DFT results

Formula & System & Functional & Remark & Shortest bond distance d(Ti–Cl) [angstrom] & Maximum Ti–Cl bond length [angstrom] & Ti–O(oxido) bond length [angstrom] & Length of the shortest Ti–OH₂ bond [angstrom] & Maximum Ti–O distance to coordinated water [angstrom] \\
\hline
aqueous [TiOCl2(H2O)3] & distorted octahedral, singlet & B3LYP-D4/C-PCM with no outer waters & a structure keeps a stray imaginary mode & 2.342 & 2.349 & 1.631 & 2.137 & 2.506 \\